Computed values

| formula | case | theory | remark | result |
|---|---|---|---|---|
| non-crystalline In–Ga–Zn oxide with [In]:[Ga]:[Zn] = 2:1:2 | O atom (bonded to 2 In and 1 Zn at 1.96 to 2.11 Å), defect-free, quenched sample 4 | r²SCAN | such values missed their lab check; a learned potential made the glass; the sign means little, as η is near 1 | oxygen-17 quadrupolar coupling C_Q 4.29 MHz; quadrupolar asymmetry 1 |
| low-density amorphous structure of InGaZnO4 at 5.24 grams per cubic centimetre | O atom (bonded to 2 Ga and 1 Zn; 3.56 Å from the defect) at an O vacancy (charge +2; the missing O was bonded to 2 In, 1 Ga and 1 Zn; nearest metals Zn at 1.9 Å, Ga at 2.0 Å, In at 2.3 Å, In at 3.1 Å and In at 3.6 Å) | LAK on r²SCAN geometries | such values missed their lab check; a learned potential made the glass; includes a lasting rearrangement of the glass | oxygen-17 quadrupolar coupling C_Q 4.83 MHz |
| non-crystalline In–Ga–Zn oxide with [In]:[Ga]:[Zn] = 1:1:2 | O atom (bonded to 2 In and 2 Zn at 2.06 to 2.17 Å), defect-free, quenched sample 2 | LAK on r²SCAN geometries | such values missed their lab check; a learned potential made the glass; the sign means little, as η is near 1 | oxygen-17 quadrupolar coupling C_Q -2.63 MHz |
| non-crystalline In–Ga–Zn oxide with [In]:[Ga]:[Zn] = 2:1:1 | O atom (bonded to 1 In, 1 Ga and 1 Zn at 1.83 to 2.12 Å), defect-free, quenched sample 2 | r²SCAN with semicore states | such values missed their lab check; a learned potential made the glass | oxygen-17 quadrupolar coupling C_Q 4.96 MHz |
| amorphous In-Ga-Zn oxide (In:Ga:Zn = 2:3:1) | O atom (bonded to 3 In and 1 Zn; 2.65 Å from the defect) at an O vacancy holding one H (charge -1; as H on metal; the missing O was bonded to 2 In, 1 Ga and 1 Zn; nearest metals In at 1.5 Å, In at 1.8 Å, In at 2.6 Å, In at 2.8 Å and Ga at 3.4 Å) | LAK on r²SCAN geometries | such values missed their lab check; a learned potential made the glass; metals trap two of the electrons, and in HSE06 such forms are almost never as stable as charge +1 | oxygen-17 quadrupolar coupling C_Q -3.03 MHz |
| amorphous In-Ga-Zn oxide (In:Ga:Zn = 3:1:1) | O atom (bonded to 2 In and 1 Ga; 3.51 Å from the defect) at an O vacancy holding one H (charge +1; as H on metal; the missing O was bonded to 3 In; nearest metals In at 2.1 Å, In at 2.1 Å, In at 2.1 Å, Ga at 3.5 Å and In at 3.8 Å) | r²SCAN | such values missed their lab check; a learned potential made the glass | oxygen-17 quadrupolar coupling C_Q 4.28 MHz; quadrupolar asymmetry 0.70 |
| non-crystalline In–Ga–Zn oxide with [In]:[Ga]:[Zn] = 3:1:2 | O atom (bonded to 4 In at 2.08 to 2.28 Å), defect-free, quenched sample 5 | LAK on r²SCAN geometries | such values missed their lab check; a learned potential made the glass | oxygen-17 quadrupolar coupling C_Q 2.66 MHz |
| non-crystalline In–Ga–Zn oxide with [In]:[Ga]:[Zn] = 5:1:3 | O atom (bonded to 3 In; 2.00 Å from the defect) at interstitial H (charge +1; as a hydroxyl; nearest metals In at 2.6 Å, Zn at 2.6 Å, In at 2.6 Å, In at 2.6 Å and In at 2.7 Å) | HSE06 on r²SCAN geometries | such values missed their lab check; a learned potential made the glass | oxygen-17 quadrupolar coupling C_Q 3.98 MHz |
| a-GaZnO (Ga:Zn = 1:1) | O atom (bonded to 2 Ga and 1 Zn; 3.20 Å from the defect) at interstitial H (charge -1; as H on metal; nearest metals Zn at 1.7 Å, Zn at 1.9 Å, Zn at 2.3 Å, Zn at 2.8 Å and Zn at 3.0 Å) | r²SCAN | such values missed their lab check; a learned potential made the glass; usually not the lowest form at this charge; includes a lasting rearrangement of the glass; the sign means little, as η is near 1 | oxygen-17 quadrupolar coupling C_Q 4.76 MHz; quadrupolar asymmetry 0.90 |
| a-InGaO (In:Ga = 3:1) | O atom (bonded to 2 In and 1 Ga; 2.67 Å from the defect) at interstitial H (charge -1; as H on metal; nearest metals In at 1.8 Å, In at 1.9 Å, Ga at 2.8 Å, Ga at 3.0 Å and Ga at 3.7 Å) | HSE06 on r²SCAN geometries | such values missed their lab check; a learned potential made the glass; usually not the lowest form at this charge | oxygen-17 quadrupolar coupling C_Q 5.45 MHz |
| a-GaZnO (Ga:Zn = 1:2) | O atom (bonded to 2 Ga and 2 Zn; 3.14 Å from the defect) at an O vacancy (charge 0; the missing O was bonded to 2 Ga and 1 Zn; nearest metals Ga at 1.5 Å, Ga at 1.6 Å, Zn at 2.0 Å, Zn at 2.7 Å and Zn at 3.6 Å) | LAK on r²SCAN geometries | such values missed their lab check; a learned potential made the glass; the sign means little, as η is near 1 | oxygen-17 quadrupolar coupling C_Q -1.41 MHz |
| non-crystalline In–Ga–Zn oxide with [In]:[Ga]:[Zn] = 1:3:6 | O atom (bonded to 1 In, 1 Ga and 1 Zn; 1.69 Å from the defect) at interstitial H (charge -1; as a hydroxyl; nearest metals Ga at 2.3 Å, Zn at 2.4 Å, Zn at 2.7 Å, Zn at 2.8 Å and In at 3.0 Å) | HSE06 on r²SCAN geometries | such values missed their lab check; a learned potential made the glass; metals trap two of the electrons, and in HSE06 such forms are almost never as stable as charge +1 | oxygen-17 quadrupolar coupling C_Q 2.99 MHz |
| a-InGaO (In:Ga = 1:1) | O atom (bonded to 3 In and 1 Ga; 2.89 Å from the defect) at an O vacancy holding one H (charge +1; as H on metal; the missing O was bonded to 3 In; nearest metals In at 2.0 Å, In at 2.2 Å, In at 2.5 Å, Ga at 3.4 Å and In at 3.4 Å) | LAK on r²SCAN geometries | such values missed their lab check; a learned potential made the glass | oxygen-17 quadrupolar coupling C_Q 0.69 MHz |
| amorphous In-Ga-Zn oxide (In:Ga:Zn = 5:1:6) | O atom (bonded to 3 In and 1 Zn; 3.30 Å from the defect) at interstitial H (charge +1; as a hydroxyl; nearest metals Zn at 2.6 Å, In at 2.7 Å, In at 2.7 Å, In at 2.9 Å and Zn at 2.9 Å) | LAK on r²SCAN geometries | such values missed their lab check; a learned potential made the glass | oxygen-17 quadrupolar coupling C_Q -2.09 MHz |
| non-crystalline In–Ga–Zn oxide with [In]:[Ga]:[Zn] = 4:2:3 | O atom (bonded to 3 In and 1 Zn at 2.08 to 2.21 Å), defect-free, quenched sample 4 | r²SCAN with semicore states | such values missed their lab check; a learned potential made the glass | oxygen-17 quadrupolar coupling C_Q 1.99 MHz |
| amorphous In2O3 | O atom (bonded to 4 In at 2.18 to 2.31 Å) (the lower in coupling of 2 such), defect-free, quenched sample 4 | HSE06 on r²SCAN geometries | such values missed their lab check; a learned potential made the glass | oxygen-17 quadrupolar coupling C_Q -1.83 MHz |